DFT results

Q: What does r2SCAN give for Li6NClF2 (space group C2/m)?
A: The effective electron mass along a* is 0.41 m_0, the b-axis electron effective mass is 0.58 m_0 and the m<sub>e</sub>*[001] is 0.73 m_0.

Q: What does r2SCAN give for Eu<sub>3</sub>LaO<sub>16</sub>V<sub>4</sub> (space group C222)?
A: The conduction-band effective mass along a is 15 m_0.

Q: What does r2SCAN+U give for FeNa<sub>3</sub>O<sub>8</sub>P<sub>2</sub> (space group C2/c)?
A: The b-axis electron effective mass is 16 m_0.

Task: estimate the r2SCAN result for LiO<sub>5</sub>PuSr (space group C2/c).
Answer: m<sub>e</sub>* along [101] 2.2 m_0, effective electron mass at 8° to the [10−1] direction 13 m_0 and b-axis electron effective mass 39 m_0

Task: estimate the r2SCAN result for NaBH4 (space group P42/nmc).
Answer: electron eff. mass (ab plane) 0.47 m_0 and m<sub>e</sub>*[001] 0.92 m_0

Task: estimate the r2SCAN+rVV10 result for HgGaTeCl (space group P3m1).
Answer: electron eff. mass (ab plane) 0.30 m_0 and m<sub>e</sub>*[001] 0.56 m_0

Q: What does r2SCAN give for Cr<sub>2</sub>Na<sub>3</sub>S<sub>6</sub>Ti (space group C2/m)?
A: The conduction-band effective mass along a is 0.85 m_0 and the b-axis electron effective mass is 2.4 m_0.

Task: estimate the r2SCAN result for NaTb(SO<sub>4</sub>)<sub>2</sub>·H<sub>2</sub>O (space group P3<sub>1</sub>21).
Answer: electron eff. mass (ab plane) 0.58 m_0 and m<sub>e</sub>*[001] 0.54 m_0